Task: estimate the DFT-PBE result for the (10-11) surface of Ni3S2 [R32] (12.2 Å film).
Answer: surface energy 0.66 J/m²

Task: estimate the PET-MAD-S 1.6+D3(BJ) (machine-learned potential) result for the (110) cubic double perovskite Ba<sub>2</sub>CaMoO<sub>6</sub> surface (9.0 Å film).
Answer: surface energy 1.32 J/m²

Q: What does vdW-DF2 give for the (010) PdNiSi<sub>2</sub> surface [Pmn2<sub>1</sub>] (5.4 Å film) (remark: doubtful: it includes the strain energy of another functional's geometry)?
A: The surface energy is 1.10 J/m².

Task: estimate the DFT-PBEsol result for the (100) TaAs surface [I4<sub>1</sub>md] (6.9 Å film) (remark: doubtful: it includes the strain energy of another functional's geometry).
Answer: surface energy 2.49 J/m²

Task: estimate the PW91 result for the (010) IrNiGe<sub>2</sub> surface [P2<sub>1</sub>/m] (5.4 Å film).
Answer: surface energy 1.64 J/m²

Task: estimate the DFT-PBE result for the (010) surface plane of brookite (TiO<sub>2</sub>) (9.2 Å film) (remark: doubtful: it includes the strain energy of another functional's geometry).
Answer: surface energy 0.89 J/m²
Experimentally, TiO2 (brookite, Pbca) has a mean surface energy of 1 J/m² (calorimetry).

Q: What does rigid-ion Morse (force field) give for the (11-20) MgZnO<sub>2</sub> surface [P3m1] (4.9 Å film)?
A: The surface energy is 1.27 J/m².

Task: estimate the PBE+D3 result for the (11-20) CuZn surface [R-3m] (3.9 Å film) (remark: doubtful: it includes the strain energy of another functional's geometry).
Answer: surface energy 1.84 J/m²

Q: What does r²SCAN+SOC give for the (100) YRu<sub>2</sub>P<sub>2</sub> surface [I4/mmm] (6.0 Å film) (remark: doubtful: it includes the strain energy of another functional's geometry)?
A: The surface energy is 2.02 J/m².

Task: estimate the PBE+D3 result for the (100) surface of rutile GeO2 [P42/mnm] (11.1 Å film) (remark: doubtful: it includes the strain energy of another functional's geometry).
Answer: surface energy 1.10 J/m²

Task: estimate the PET-OMat-S (machine-learned potential) result for the (100) Ru<sub>2</sub>GeSi surface [P2<sub>1</sub>] (9.6 Å film).
Answer: surface energy 1.78 J/m²

Q: What does PET-OMat-S (machine-learned potential) give for the (11-20) TlBiTe<sub>2</sub> surface [R-3m] (4.5 Å film)?
A: The surface energy is 0.16 J/m².

Task: estimate the DFT-PBEsol result for the (001) Ru<sub>2</sub>Rh surface [Cmcm] (4.3 Å film).
Answer: surface energy 2.76 J/m²

Task: estimate the DFT-PBEsol result for the (110) surface of Sc3In2N5 [I4/mmm] (6.8 Å film).
Answer: surface energy 1.10 J/m²

Q: What does DFT-PBE give for the (001) surface of PbSeO3 [P21/m] (19.2 Å film)?
A: The surface energy is 0.11 J/m².

Q: What does PET-MAD-S 1.6 (machine-learned potential) give for the (110) Ge<sub>2</sub>N<sub>2</sub>O surface [Imm2] (11.8 Å film)?
A: The surface energy is 1.75 J/m².

Q: What does DFT-PBEsol give for the (100) MgSiO<sub>3</sub> surface [C2/m] (18.5 Å film)?
A: The surface energy is 0.25 J/m².

Task: estimate the DFT-PBE result for the (010) surface of TaNbAsP [Pc] (14.5 Å film).
Answer: surface energy 1.93 J/m²

Q: What does DFT (LDA) give for the (11-20) surface of BAlSb2 [R3m] (6.1 Å film)?
A: The surface energy is 0.57 J/m².

Q: What does PET-OMAD-S (machine-learned potential) give for the (11-20) WMoN<sub>2</sub> surface [P3m1] (5.8 Å film)?
A: The surface energy is 1.59 J/m².

Q: What does DFT-PBEsol give for the (10-10) AgCl surface [P6<sub>3</sub>mc] (7.3 Å film)?
A: The surface energy is 0.07 J/m².

Task: estimate the PET-OMAD-S (machine-learned potential) result for the (010) Li<sub>2</sub>RuSb<sub>2</sub> surface [Cmcm] (7.0 Å film).
Answer: surface energy 0.19 J/m²

Q: What does DFT-r2SCAN give for the (100) surface of B3Sb2As [Imm2] (7.2 Å film)?
A: The surface energy is 1.29 J/m².

Q: What does revPBE give for the (11-20) surface of CaInAl2As [P3m1] (8.8 Å film) (remark: doubtful: it includes the strain energy of another functional's geometry)?
A: The surface energy is 0.37 J/m².

Q: What does DFT-PBE give for the (11-20) wurtzite InP surface (14.7 Å film)?
A: The surface energy is 0.52 J/m².
In the lab, InP (F-43m) shows a surface energy of 0.86 J/m² (single crystal, (110) face, indentation bend fracture).

Task: estimate the EAM (force field) result for the (001) Ta<sub>2</sub>Mo surface [Fmmm] (20.4 Å film).
Answer: surface energy 2.13 J/m²

Task: estimate the RPBE result for the (110) WGeSi surface [I4mm] (11.6 Å film) (remark: doubtful: it includes the strain energy of another functional's geometry).
Answer: surface energy 1.84 J/m²

Q: What does revPBE give for the (0001) Rh<sub>3</sub>Si<sub>2</sub> surface [P-3m1] (20.2 Å film) (remark: doubtful: it includes the strain energy of another functional's geometry)?
A: The surface energy is 1.64 J/m².

Q: What does DFT-PBEsol give for the (11-20) surface of Cu2AsBr [P3m1] (7.1 Å film)?
A: The surface energy is 0.01 J/m².

Q: What does DFT-PBEsol give for the (110) surface of RuRh2Co2 [I4/mmm] (5.6 Å film)?
A: The surface energy is 2.95 J/m².

Q: What does optB88-vdW give for the (010) surface of NiAl2 [P21/m] (5.6 Å film) (remark: doubtful: it includes the strain energy of another functional's geometry)?
A: The surface energy is 1.24 J/m².

Task: estimate the DFT (LDA) result for the (001) fcc Ag surface (12.0 Å film).
Answer: surface energy 1.29 J/m²
In the lab, Ag (Fm-3m) shows a mean surface energy of 1.14 J/m² (crystal-vapor).